Calculated properties

Formula & Space group & Theory & Result \\
\hline
CaHfN2 & R-3m & r2SCAN meta-GGA & average phonon frequency of the Ca atoms 252 1/cm; average phonon frequency of the Hf atoms 145 1/cm; average phonon frequency of the N atoms 468 1/cm \\
Ru2ZrGe & Fm-3m & r2SCAN meta-GGA & average phonon frequency of the Ru atoms 179 1/cm; average phonon frequency of the Zr atoms 207 1/cm; average phonon frequency of the Ge atoms 168 1/cm \\